| formula | case | method | substitution energy [eV] |
|---|---|---|---|
| alpha-diplatinum silicide | Pb atom occupying a Pt lattice site, 1/16 substitution | HSE06 hybrid DFT | 4.46 |